- Nb₅V(100) surface (C2/m), film 14.5 angstroms in thickness: HSE06 vacuum work function 3.63 eV
- Cd3ZnS3Te (P1), Ag substituting for Cd (site 2 of 6), 1 in 12: HSE06 (remark: doubtful) calculated maximum bandgap in the neighbourhood of the Fermi energy 1.091 eV
- Cs₄NiAs₂ (R3̄m), V_Cs[0] defect (4-fold site), 28-atom supercell, referenced to the pure elements: WC formation enthalpy 1.79 eV
- Ga4Al3As7 (P1): PBEsol lattice constant a 5.687 angstrom, b-axis lattice constant 6.964 angstrom, c-axis length 8.991 angstrom
- MgAg₂SiTe₄ (I4̄2m): optB88-vdW atomic volume 31.9 Å3/atom
- TlIn₄I₅ (R3̄m), In_I[0] defect (site 1 of 3), 30-atom supercell, referenced to the pure elements: r²SCAN formation enthalpy 2.85 eV
- TaSn₂ (P6₂22): optPBE-vdW (remark: doubtful: it includes the strain energy of another functional's geometry) formation energy from the elements 0.18 eV/atom
- SiSn(100) surface (Pmna), slab thickness 8.3 Å, H-passivated: LDA ionization potential (IP) 4.61 eV
- Ti2C (I41/amd): HSE06 DOS near E_F (about ±0.4 eV) 0.333 states/eV per atom
- AgCu₃Zn₄ (P4/mmm), Au_Cu defect (site 3 of 3), on 1 of 12 sublattice sites: r²SCAN mean dopant–neighbour distance over the 12 closest atoms 2.690 angstrom, atomic volume change ΔΩ/Ω_0 1.698 %
- LaZn2In, (001) film, about 8 Å thick (on the ordered crystal's own axes): BEEF-vdW vacuum work function 3.81 eV
- Cd2Hg2SeTe3 (P-4m2): r2SCAN+D4+SOC calculated energy of the lowest unoccupied state relative to the highest occupied state 0.000 eV